Simulation summary

- V_O near the SiO₂/GaN interface on the polar faces of GaN, 1.1 Å into the amorphous SiO2 from interface 2, the N face, (000-1), of GaN against SiO2, total charge 0, reaction: Si-Si + HF → Si-F + H-Si: RPBE (remark: one path at one site in one model; more than one step, with one saddle converged; not checked against measurements) energy of the transition state relative to the neutral site alone and HF in the gas 1.94 eV